Computed values

DFT-PBEsol predicts that HfZr2SiO8 (Pmmm) has a cell volume per atom of 11.5 Å3/atom.